DFT results

Formula & Symmetry & Theory & Remark & Result \\
\hline
BaHfAs₂ & R3̄m & HSE & - & V/N 26.6 Å³ per atom \\
zinc-blende MnTe & - & GGA-PBEsol & - & net magnetic moment μ 2.44 μ_B/atom \\
ordered Zr₀.₂₅Ti₀.₇₅S₂ & R3̄m & GFN1-xTB (tight binding) & - & Debye temperature ΘD from the average sound velocity 266.8 K \\
LaMn₂Si₂ & I4/mmm & GGA-PBEsol & without LO-TO splitting & highest optical phonon frequency at Γ 386 cm-1 \\
Hf₄PdZn & Cmmm & HSE & - & calculated energy band gap 0.00 eV \\
CdInPS & R3m & r²SCAN & - & a-axis length 4.164 Å; lattice constant c 20.47 Å; crystal density 4.704 g/cc; average nearest-neighbor distance 2.536 Å \\
Ti₂AlRh & P4/mmm & AM05 & - & V/N 14.8 Å³ per atom \\
ilmenite CdSnO₃ & R3̄ & LDA & - & enthalpy of formation -1.74 eV per atom \\
Li₃VSe₂Te₂ & Cmm2 & HSE & without LO-TO splitting & highest optical phonon frequency at Γ 424 cm-1 \\
RhO₂ & R3̄m & HSE06+D3(BJ) & - & mean density of states in a window of roughly ±0.4 eV centred on EF 0.576 states/eV per atom \\
Zr₃FeRh₂ & P4/mmm & PET-OMat-S (machine-learned potential) & - & V/N 17.3 Å³ per atom \\
ordered Hf₀.₅Zr₀.₅Ag₅ & I4/mmm & LDA & - & mean density of states in a window of roughly ±0.4 eV centred on EF 0.470 states/eV per atom \\